* tetragonal Li₂MnSnSe₄ (I4̄, #82): r2SCAN meta-GGA net spin moment 0.0 μB per atom
* trigonal HgCdSe₂ (P3m1, #156): DFT (PBEsol) mean atomic volume 29 Å3/atom
* tetragonal MnSiAl₂ (I4/mmm, #139): DFT-LDA DOS within ~0.2 eV of EF 0.942 states/eV per atom, mean Fermi speed 2.778 10⁵ m/s, spin polarization near the Fermi level -37.48 %, largest on-site spin moment 1.398 μB
* tetragonal Au₂InAsSe₄ (I4̄, #82), at the lattice parameters of Au₂GaAsSe₄: mBJ calculated direct band gap 1.014 eV